Simulation summary

1. BaMg5Sn2 [Immm], (010) surface: r²SCAN specific surface energy 0.57 J m-2
2. chalcopyrite BeSnAs2 [I-42d], (116) surface: r²SCAN+rVV10 specific surface energy 1.04 J m-2
3. Y2N [R-3m], (10-14) surface: r²SCAN specific surface energy 1.04 J m-2
4. (100)-oriented ordered Mg₀.₇₅Zn₀.₂₅Te surface [No. 215]: r²SCAN specific surface energy 0.53 J m-2